HfTiS2Se2 in C2/m by rVV10 → heat of formation -1.4 eV/atom
RbCsAg2Au2P2 in C2 by r²SCAN+D3(BJ)-ATM → heat of formation -0.3 eV/atom
Zn3ScS4 in Cmmm by r2SCAN meta-GGA → heat of formation -1.0 eV/atom
Na2BiInTe4 in P2/m by DFT (PBEsol) → heat of formation -0.5 eV/atom
Pb5SeTe4 in R3m by MS-PBEl (remark: doubtful: it includes the strain energy of another functional's geometry) → heat of formation -0.3 eV/atom
Ga2AlInAs3Sb in Cm by MACE-MPA-0 (machine-learned potential) → heat of formation -0.3 eV/atom
MgPt2Al in I4/mmm by r2SCAN meta-GGA → heat of formation -1.0 eV/atom
BaAu2 in P6/mmm by MACE-MPA-0 (machine-learned potential) → heat of formation -0.7 eV/atom
AgCuSn in P-6m2 by DFT (PBEsol) → heat of formation 0.1 eV/atom
FrRbAg2Te2 in P-3m1 by PET-MAD-S 1.6 (machine-learned potential) → heat of formation -0.7 eV/atom
Zn7S2Se3Te2 in R3m by r2SCAN meta-GGA → heat of formation -0.8 eV/atom
HfTi2Au9 in P-3m1 by MACE-MPA-0 (machine-learned potential) → heat of formation -0.2 eV/atom
NbAu in Cmme by r2SCAN meta-GGA → heat of formation -0.1 eV/atom
HfTi3Si2C6 in P3m1 by HSE06 hybrid DFT (remark: doubtful: it includes the strain energy of another functional's geometry) → heat of formation -0.2 eV/atom
Ba2Zn3CdO6 in C2 by DFT (PBEsol) → heat of formation -1.8 eV/atom
BaAu2BP in I4mm by OFR2 → heat of formation -0.3 eV/atom